[r2SCAN meta-GGA] Nb38TaO40 (space group P1): shear modulus G = 143 GPa, Young's modulus E = 362 GPa
[r2SCAN meta-GGA] BaPd6O8 (space group Fm-3m): shear modulus G = 37 GPa, Young's modulus E = 102 GPa
[r2SCAN meta-GGA] PtSn4 (space group P3121): shear modulus G = 30 GPa, Young's modulus E = 80 GPa
[r2SCAN meta-GGA] HfAl2O5 (space group P2/m): shear modulus G = 88 GPa, Young's modulus E = 228 GPa
[r2SCAN meta-GGA] TaMgON (space group P6_3mc): shear modulus G = 177 GPa, Young's modulus E = 427 GPa
[r2SCAN meta-GGA] WGdO4Cl (space group C2/m): shear modulus G = 20 GPa, Young's modulus E = 55 GPa
[r2SCAN meta-GGA] Cs2Nb7O18 (space group P-3m1): shear modulus G = 43 GPa, Young's modulus E = 116 GPa
[r2SCAN meta-GGA] BiCa2SbO6 (space group P2_1/c): shear modulus G = 63 GPa, Young's modulus E = 164 GPa
[r2SCAN meta-GGA] Ag2PdS (space group Cmcm): shear modulus G = 15.3 GPa, Young's modulus E = 43.4 GPa
[r2SCAN meta-GGA] Fe3Ni4Zn (space group P4/mmm): shear modulus G = 78 GPa, Young's modulus E = 205 GPa
[r2SCAN meta-GGA] BiPd4 (space group R-3m): shear modulus G = 45 GPa, Young's modulus E = 122 GPa
[r2SCAN meta-GGA] CdCa3O4 (space group C2/m): shear modulus G = 71 GPa, Young's modulus E = 179 GPa
[r2SCAN meta-GGA] Au3CuHf5 (space group I4mm): shear modulus G = 52 GPa, Young's modulus E = 138 GPa
[r2SCAN meta-GGA] Cu4NbSi2 (space group P4_2/mnm): shear modulus G = 76 GPa, Young's modulus E = 199 GPa
[r2SCAN meta-GGA] Na7O6P (space group P2_1): shear modulus G = 26 GPa, Young's modulus E = 67 GPa
[r2SCAN+rVV10] K2AlICl4 (space group Pbcm): shear modulus G = 6 GPa, Young's modulus E = 15 GPa
[r2SCAN meta-GGA] TiFeN2 (space group Pnma): shear modulus G = 71 GPa, Young's modulus E = 191 GPa
[r2SCAN meta-GGA] nickel digermanide (NiGe2) (space group Cmce): shear modulus G = 50 GPa, Young's modulus E = 133 GPa
[r2SCAN meta-GGA] Nb5Ge2P (space group I4/mcm): shear modulus G = 99 GPa, Young's modulus E = 255 GPa
[r2SCAN+rVV10] Rh2BaSb2 (space group I4/mmm): shear modulus G = 29 GPa, Young's modulus E = 75 GPa
[r2SCAN+rVV10] Bi6Pb3Ca3Te16 (space group R-3m): shear modulus G = 9 GPa, Young's modulus E = 25 GPa
[r2SCAN meta-GGA] Ga2Ca4As2S3 (space group R-3m): shear modulus G = 44 GPa, Young's modulus E = 106 GPa
[r2SCAN+U] TaCu16Gd7O32 (space group P2): shear modulus G = 69 GPa, Young's modulus E = 183 GPa
[r2SCAN meta-GGA] CoSr2N2 (space group I4/mmm): shear modulus G = 42 GPa, Young's modulus E = 106 GPa
[r2SCAN meta-GGA] KNi2Si2F (space group I4/mmm): shear modulus G = 26 GPa, Young's modulus E = 70 GPa
[r2SCAN meta-GGA] NiTaAs2 (space group Pnma): shear modulus G = 66 GPa, Young's modulus E = 174 GPa
[r2SCAN meta-GGA] PtNiGe2 (space group Pmn2_1): shear modulus G = 63 GPa, Young's modulus E = 165 GPa
[r2SCAN meta-GGA] NiTiH3 (space group Cmcm): shear modulus G = 71 GPa, Young's modulus E = 186 GPa
[GGA-PBEsol] ZnAl31As31Po (space group R3m): shear modulus G = 38 GPa, Young's modulus E = 97 GPa
[r2SCAN meta-GGA] La4GeN3 (space group P21/m): shear modulus G = 45 GPa, Young's modulus E = 116 GPa
[r2SCAN+U] Cs4VMo3S8O32 (space group P-3): shear modulus G = 20 GPa, Young's modulus E = 48 GPa
[r2SCAN+rVV10] ordered Hg0.5Cd0.5P2 (space group Pc): shear modulus G = 29 GPa, Young's modulus E = 75 GPa